crystal; case; functional; remark; substitutional energy [eV]
stannite Cu2ZnGeTe4; Co_Ge, 1 in 4; SOGGA; doubtful; 0.8